[hybrid DFT (HSE06)] monoclinic hafnium oxide (space group P2_1/c), Se_O, O3c site, q = 0, off-site Se: Se self-force constant along the softest principal axis = 8.6 eV/Å², on-site IFC of Se (intermediate axis) = 12.8 eV/Å², on-site spring constant k_max of selenium in the direction of greatest stiffness = 33.1 eV/Å²